DFT results

Crystal & Symmetry & Method & Result \\
\hline
LiCo2O4 & C2/c, no. 15 & r2SCAN+U & computed least direct gap 1.53 eV \\
Co2(AsO4)Cl & P21/m, no. 11 & DFT (r2SCAN) & formation energy -1.25 eV/atom \\
NaNb6Se8 & I-42m, no. 121 & DFT (r2SCAN) & density 6.57 g/cm³; energy above competing phases 463 meV/atom; cohesive energy 4.58 eV/atom; states at Fermi level 0.55 per eV per atom \\
In2AlSb3 & Imm2, no. 44 & r2SCAN+rVV10 & computed least direct gap 0.71 eV \\